GGA-PBEsol run on Ni7Cu2 (P-31m, #162), under 12 GPa finished: change in cell volume = -4.835 %
r2SCAN+rVV10 run on PbZnSSe (R3m, #160), under 0.5 GPa finished: change in cell volume = -1.208 %
r²SCAN run on Mn4GaC2As (P-6m2, #187), under 1.5 GPa finished: change in cell volume = -1.105 %
r²SCAN run on Nb4GaC2P (P-6m2, #187), under 4.5 GPa finished: change in cell volume = -2.120 %
HSE run on Mg2SnSiN4 (I-42m), at 3 GPa finished: change in cell volume = -1.701 %
r2SCAN+D3(BJ) run on MgCu2F12 (P-4m2), at 1 GPa finished: change in cell volume = -2.928 %
r²SCAN run on La3SnN2 (I4/mmm, #139), under 1 GPa finished: change in cell volume = -1.180 %
r²SCAN run on Ge4SnSTe4 (R-3m), at 0.5 GPa finished: change in cell volume = -0.931 %